gaseous CH2FCH2F, name: 1,2-difluoroethane
functional: binary-encounter-Bethe (BEB) theory on Hartree-Fock orbitals with an ωB97M-V threshold
remark: not checked against measurements
electron-impact TICS at 15 eV: 0.176 Å²
electron-impact TICS at 20 eV: 0.970 Å²
electron-impact TICS at 30 eV: 3.03 Å²
electron-impact TICS at 50 eV: 5.30 Å²
electron-impact TICS at 70 eV: 6.18 Å²
electron-impact TICS at 100 eV: 6.50 Å²

gaseous CrO2F2, name: difluorodioxochromium
functional: binary-encounter-Bethe (BEB) theory on Hartree-Fock orbitals with an ωB97M-V threshold
remark: not checked against measurements; its ionization threshold is unsure; Hartree-Fock's electronic state may differ from DFT's
electron-impact TICS at 15 eV: 0.0966 Å²
electron-impact TICS at 20 eV: 0.668 Å²
electron-impact TICS at 30 eV: 2.74 Å²
electron-impact TICS at 50 eV: 5.08 Å²
electron-impact TICS at 70 eV: 6.12 Å²
electron-impact TICS at 100 eV: 6.69 Å²

gaseous TiF4(NH3), name: amminetetrafluorotitanium
functional: binary-encounter-Bethe (BEB) theory on Hartree-Fock orbitals with an ωB97M-V threshold
remark: not checked against measurements; Hartree-Fock's electronic state may differ from DFT's
electron-impact TICS at 15 eV: 0.121 Å²
electron-impact TICS at 20 eV: 0.904 Å²
electron-impact TICS at 30 eV: 3.76 Å²
electron-impact TICS at 50 eV: 6.88 Å²
electron-impact TICS at 70 eV: 8.27 Å²
electron-impact TICS at 100 eV: 8.96 Å²

gaseous MnO3Cl, name: chlorotrioxomanganese
functional: binary-encounter-Bethe (BEB) theory on Hartree-Fock orbitals with an ωB97M-V threshold
remark: not checked against measurements; its ionization threshold is unsure; Hartree-Fock's electronic state may differ from DFT's
electron-impact TICS at 15 eV: 0.480 Å²
electron-impact TICS at 20 eV: 1.99 Å²
electron-impact TICS at 30 eV: 4.81 Å²
electron-impact TICS at 50 eV: 7.64 Å²
electron-impact TICS at 70 eV: 8.64 Å²
electron-impact TICS at 100 eV: 8.94 Å²

gaseous TaF5(NH3), name: amminepentafluorotantalum
functional: binary-encounter-Bethe (BEB) theory on Hartree-Fock orbitals with an ωB97M-V threshold
remark: not checked against measurements; Hartree-Fock's electronic state may differ from DFT's
electron-impact TICS at 15 eV: 0.0682 Å²
electron-impact TICS at 20 eV: 0.822 Å²
electron-impact TICS at 30 eV: 4.06 Å²
electron-impact TICS at 50 eV: 7.70 Å²
electron-impact TICS at 70 eV: 9.37 Å²
electron-impact TICS at 100 eV: 10.2 Å²

gaseous SbF3, name: antimony trifluoride
functional: binary-encounter-Bethe (BEB) theory on Hartree-Fock orbitals with an ωB97M-V threshold
remark: not checked against measurements
electron-impact TICS at 15 eV: 0.198 Å²
electron-impact TICS at 20 eV: 0.858 Å²
electron-impact TICS at 30 eV: 2.77 Å²
electron-impact TICS at 50 eV: 4.79 Å²
electron-impact TICS at 70 eV: 5.62 Å²
electron-impact TICS at 100 eV: 5.96 Å²

gaseous HCOF, name: formyl fluoride
functional: binary-encounter-Bethe (BEB) theory on Hartree-Fock orbitals with an ωB97M-V threshold
remark: not checked against measurements
electron-impact TICS at 15 eV: 0.121 Å²
electron-impact TICS at 20 eV: 0.571 Å²
electron-impact TICS at 30 eV: 1.80 Å²
electron-impact TICS at 50 eV: 3.21 Å²
electron-impact TICS at 70 eV: 3.80 Å²
electron-impact TICS at 100 eV: 4.06 Å²

gaseous InF3(OMe2), name: (dimethyl ether)trifluoroindium
functional: binary-encounter-Bethe (BEB) theory on Hartree-Fock orbitals with an ωB97M-V threshold
remark: not checked against measurements
electron-impact TICS at 15 eV: 0.187 Å²
electron-impact TICS at 20 eV: 1.86 Å²
electron-impact TICS at 30 eV: 5.66 Å²
electron-impact TICS at 50 eV: 10.0 Å²
electron-impact TICS at 70 eV: 11.8 Å²
electron-impact TICS at 100 eV: 12.5 Å²

gaseous HNC, name: hydrogen isocyanide
functional: binary-encounter-Bethe (BEB) theory on Hartree-Fock orbitals with an ωB97M-V threshold
remark: not checked against measurements
electron-impact TICS at 15 eV: 0.274 Å²
electron-impact TICS at 20 eV: 1.10 Å²
electron-impact TICS at 30 eV: 2.25 Å²
electron-impact TICS at 50 eV: 3.31 Å²
electron-impact TICS at 70 eV: 3.61 Å²
electron-impact TICS at 100 eV: 3.59 Å²

gaseous BrF4, name: bromine tetrafluoride
functional: binary-encounter-Bethe (BEB) theory on Hartree-Fock orbitals with an ωB97M-V threshold
remark: not checked against measurements
electron-impact TICS at 15 eV: 0.0664 Å²
electron-impact TICS at 20 eV: 0.526 Å²
electron-impact TICS at 30 eV: 2.51 Å²
electron-impact TICS at 50 eV: 4.95 Å²
electron-impact TICS at 70 eV: 6.08 Å²
electron-impact TICS at 100 eV: 6.66 Å²

gaseous [MgF2]2, name: magnesium difluoride dimer
functional: binary-encounter-Bethe (BEB) theory on Hartree-Fock orbitals with an ωB97M-V threshold
remark: not checked against measurements; its ionization threshold is unsure
electron-impact TICS at 15 eV: 0.300 Å²
electron-impact TICS at 20 eV: 1.43 Å²
electron-impact TICS at 30 eV: 3.90 Å²
electron-impact TICS at 50 eV: 6.42 Å²
electron-impact TICS at 70 eV: 7.47 Å²
electron-impact TICS at 100 eV: 7.91 Å²

gaseous NHF2, name: difluoroamine
functional: binary-encounter-Bethe (BEB) theory on Hartree-Fock orbitals with an ωB97M-V threshold
remark: not checked against measurements
electron-impact TICS at 15 eV: 0.135 Å²
electron-impact TICS at 20 eV: 0.475 Å²
electron-impact TICS at 30 eV: 1.62 Å²
electron-impact TICS at 50 eV: 3.03 Å²
electron-impact TICS at 70 eV: 3.67 Å²
electron-impact TICS at 100 eV: 4.00 Å²

gaseous LaF3, name: lanthanum trifluoride
functional: binary-encounter-Bethe (BEB) theory on Hartree-Fock orbitals with an ωB97M-V threshold
remark: not checked against measurements; Hartree-Fock's electronic state may differ from DFT's
electron-impact TICS at 15 eV: 0.183 Å²
electron-impact TICS at 20 eV: 1.33 Å²
electron-impact TICS at 30 eV: 3.40 Å²
electron-impact TICS at 50 eV: 5.87 Å²
electron-impact TICS at 70 eV: 6.94 Å²
electron-impact TICS at 100 eV: 7.42 Å²

gaseous c-C3F6O, name: hexafluoropropylene oxide
functional: binary-encounter-Bethe (BEB) theory on Hartree-Fock orbitals with an ωB97M-V threshold
remark: not checked against measurements
electron-impact TICS at 15 eV: 0.108 Å²
electron-impact TICS at 20 eV: 0.613 Å²
electron-impact TICS at 30 eV: 3.37 Å²
electron-impact TICS at 50 eV: 7.24 Å²
electron-impact TICS at 70 eV: 9.12 Å²
electron-impact TICS at 100 eV: 10.2 Å²

gaseous FNO, name: nitrosyl fluoride
functional: binary-encounter-Bethe (BEB) theory on Hartree-Fock orbitals with an ωB97M-V threshold
remark: not checked against measurements
electron-impact TICS at 15 eV: 0.0782 Å²
electron-impact TICS at 20 eV: 0.391 Å²
electron-impact TICS at 30 eV: 1.43 Å²
electron-impact TICS at 50 eV: 2.73 Å²
electron-impact TICS at 70 eV: 3.31 Å²
electron-impact TICS at 100 eV: 3.60 Å²

gaseous BF2(OH), name: difluoro(hydroxy)borane
functional: binary-encounter-Bethe (BEB) theory on Hartree-Fock orbitals with an ωB97M-V threshold
remark: not checked against measurements
electron-impact TICS at 15 eV: 0.0457 Å²
electron-impact TICS at 20 eV: 0.440 Å²
electron-impact TICS at 30 eV: 1.91 Å²
electron-impact TICS at 50 eV: 3.66 Å²
electron-impact TICS at 70 eV: 4.44 Å²
electron-impact TICS at 100 eV: 4.83 Å²